[r²SCAN+rVV10] wurtzite GaN alloyed with Ca and Ge at 12.5% and 12.5% of the cation sites, respectively, unstressed single-domain crystal, disorder represented by a single Ga36Ca6Ge6N48 quasirandom cell (remark: not checked against measurements): piezoelectric constant e33 = 0.88 C/m², piezoelectric constant e31 = -0.40 C/m², piezoelectric constant e15 = -0.33 C/m², piezoelectric constant e31,f of a clamped film = -0.69 C/m²